Calculated properties

Compound & Symmetry & Theory & Remark & Formation energy from the elements [eV/atom] \\
\hline
monoclinic WMoAl$_{2}$ & Pm & MACE-MPA-0 (machine-learned potential) & - & -0.10 \\
cubic WPdNi$_{4}$ & F$\bar{4}$3m & r2SCAN+rVV10 & doubtful: it includes the strain energy of another functional's geometry & -0.04 \\
cubic Mg$_{2}$LaCu & F$\bar{4}$3m & PBEsol & - & -0.07 \\
rhombohedral PbSi$_{3}$CGe$_{3}$ & R3m & MACE-MPA-0 (machine-learned potential) & - & 0.33 \\